Formula; System; Functional; Remark; Result
gaseous YF2; name: yttrium difluoride; ωB97M-V//ωB97X-D3(BJ); not checked against measurements; "VIE 6.50 eV; EA_v 1.15 eV; adiabatic electron affinity EA_ad 1.19 eV; anion vertical detachment energy 1.23 eV"
gaseous Nb(OEt)2; name: diethoxoniobium; PBE0-D3(BJ)//ωB97X-D3(BJ); not checked against measurements; "VIE 6.72 eV; AIE 6.52 eV; EA_v 0.26 eV; adiabatic electron affinity EA_ad 0.31 eV; anion vertical detachment energy 0.31 eV"
gaseous RhOBr2; name: dibromooxorhodium; r2SCAN-D4//ωB97X-D3(BJ); not checked against measurements; "VIE 9.58 eV; AIE 9.55 eV; EA_v 2.57 eV; adiabatic electron affinity EA_ad 3.23 eV; anion vertical detachment energy 3.72 eV"
gaseous Si(NCO)3; name: tris(isocyanato)silicon; CCSD(T)//ωB97X-D3(BJ); not checked against measurements; "VIE 8.66 eV; AIE 7.24 eV; EA_v 1.92 eV; adiabatic electron affinity EA_ad 2.95 eV; anion vertical detachment energy 3.87 eV"